DFT results

Ce6TaO12 [R-3] was studied in r2SCAN+U, where its calculated band gap with spin-orbit coupling equals 0.00 eV.
Within r2SCAN, NbPd4Au [C2/m] is found to have a calculated band gap with spin-orbit coupling of 0.00 eV.
Within r2SCAN, CaHf2F11 [Ibam, No. 72] is found to have a calculated band gap with spin-orbit coupling of 0.00 eV.
Within r2SCAN, NbRhIr2 [P4/mmm, No. 123] is found to have a calculated band gap with spin-orbit coupling of 0.00 eV.
FeIr [C2/m, No. 12] was studied in r2SCAN, where its calculated band gap with spin-orbit coupling equals 0.00 eV.
Within r2SCAN, La2Ir4GaSn3 [P-4m2, No. 115] is found to have a calculated band gap with spin-orbit coupling of 0.00 eV.
TiTaMoCo [F-43m] was studied in r2SCAN, where its calculated band gap with spin-orbit coupling equals 0.00 eV.
MnAu5Sb [P4/mmm, No. 123] was studied in r2SCAN, where its calculated band gap with spin-orbit coupling equals 0.00 eV.